First-principles data

Formula  Space group  System  Method  Remark  Result
TiS3  P21/m  -  DFT-r2SCAN  -  average high-frequency dielectric constant ε∞ 9.70; orientationally averaged static dielectric constant ε(0) 13.3; average polar optical phonon energy ħω_po 41 meV; average phonon energy 32 meV
rhombohedral SrBi₂Te₄  No. 166  for T = 300 K  r²SCAN+rVV10  -  phonon frequency below which 50% of the heat is carried 30 cm^-1; phonon frequency below which 90% of the heat is carried 71 cm^-1
monoclinic W₂SeS₃  No. 6  p-type carriers  HSE06 + spin-orbit coupling  -  thermopower at 600 K for a doping level of 1e+18 cm⁻³ 531 μV K⁻¹; thermopower at 600 K for a doping level of 1e+19 cm⁻³ 334 μV K⁻¹; thermopower at 600 K for a doping level of 1e+20 cm⁻³ 155 μV K⁻¹; thermopower at 600 K for a doping level of 1e+21 cm⁻³ 65 μV K⁻¹
Sn2B2O5  P1  -  DFT-r2SCAN  signs depend on the cell's orientation  clamped-ion electro-optic coefficient r23 -0.12 pm/V; clamped-ion electro-optic coefficient r11 -0.73 pm/V; clamped-ion electro-optic coefficient r13 -0.06 pm/V; clamped-ion electro-optic coefficient r51 -0.06 pm/V; clamped-ion electro-optic coefficient r32 0.09 pm/V; clamped-ion electro-optic coefficient r31 -0.28 pm/V